Computed values

We ran r2SCAN+rVV10 with HSE06 band edges on an In antisite on the As site in As1 In1 S3 (Cmc2$_1$, No. 36) (at the defect's most favorable μ limit) (remark: further charges may be stable; Its formation energy is below zero at every Fermi level, so either the crystal takes up this defect in bulk, or a competing phase that would limit it isn't listed) and found that its formation energy (charge 0, Fermi level at VBM) is -0.15 eV, its formation energy (charge -1, Fermi level at VBM) is 1.52 eV and its formation energy (charge -2, Fermi level at VBM) is 1.98 eV.

We ran r2SCAN with HSE06 band edges on a N vacancy in Mo1 N3 Sr1 (P1, No. 1) (Wyckoff 1a, (x, y, z) = (0.65, 0.38, 0.68), μ$_i$ fixed by the compound's decomposition products) (remark: further charges may be stable) and found that its ΔH$_f$ (E$_F$ = E$_{VBM}$ + E$_g$/2) is -0.66 eV.

We ran DFT-r2SCAN on the double perovskite strontium iron molybdenum oxide(001) surface (No. 87) (Sr2O2 termination above FeMoO4) and found that its vacuum work function is 1.83 eV.

We ran DFT-HSE06 on Ge on Ga's site next to S on O's site in β-Ga2O3 (C2/m) (remark: Ge_Ga–S_O(+5) may not be converged; the host may rearrange around Ge_Ga–S_O(+5)) and found that its (+5/+3) defect level above the top of the valence band is 0.85 eV and its (+5/+3) defect level below the bottom of the conduction band is 3.33 eV.

We ran r2SCAN with HSE06 band edges on F on the O site in Ba1 O7 Si2 Zn2 (Cmcm, No. 63) (site multiplicity 16, Wyckoff letter h, frac. coords 0.13 0.31 0.54) and found that its (+1/-1) defect level above the top of the valence band is 4.40 eV and its (+1/-1) defect level below the bottom of the conduction band is 0.87 eV.

We ran r2SCAN+rVV10 with HSE06 band edges on an Al vacancy in Al1 In1 Sb2 (P$\bar{4}$m2, No. 115) (remark: further charges may be stable) and found that its (+1/-2) defect level above the top of the valence band is 0.43 eV, its (+1/-2) defect level below the bottom of the conduction band is 0.83 eV, its (-2/-3) defect level above the top of the valence band is 0.54 eV and its (-2/-3) defect level below the bottom of the conduction band is 0.72 eV.

We ran DFT-r2SCAN on the (110) surface plane of Ba1 Ga1 Pt1 (P2$_1$3, No. 198) (outermost layer Ba, subsurface Ba1 Ga1 Pt1) and found that its vacuum work function is 2.16 eV.

When the (110) surface plane of B1 Cu2 Ga1 Se4 (I$\bar{4}$, No. 82) (outermost layer CuBSe$_2$, subsurface Se, from the bulk band edges) is calculated with DFT-r2SCAN, the ionization potential is 5.18 eV.